Simulation summary

When Ra3Sc2O5I2 (I4/mmm) is calculated with HSE06+D3, the formation energy is -2.99 eV/atom.
We ran DFT (r2SCAN) on the orthorhombic Th2Au3Al4Si2 (101) surface (Cmmm, No. 65) and found that its E_surf is 1.54 J m-2.
When monoclinic SnV4O12 (C2, No. 5) is calculated with DFT (r2SCAN) (remark: without LO-TO splitting), the top zone-centre optical mode is 1062 cm⁻¹.
We ran DFT (r2SCAN) on monoclinic Y2FeCrO6 (P21/c, No. 14) and found that its formation energy is -3.01 eV/atom.